Computed values

Al(N(CH3)2)3I adsorbed on Al-terminated θ-CuAl2(001) / optB88-vdW//rev-vdW-DF2 (remark: the same calculation in rev-vdW-DF2 missed its lab check) / energy of formation from Al(s), CH₄(g), NH₃(g), HI(g) and H₂(g) -0.08 eV